formula  case  functional  remark  shortest bond length N-Al [Å]  longest bond length N-Al [Å]  bond length N-Si (to the adsorbate) [Å]
pristine AlN(10-10)  surface N atom (bonded to 3 Al, and to Si of the adsorbate; 0.2 Å above the adsorbate-free surface's top heavy atom) beside reacted SiHMe3 (split into C2H7Si (on Al and N) and CH3 (on Al)), coverage = 1.08/nm2  r²SCAN+rVV10  other products may be lower  1.93  1.98  1.74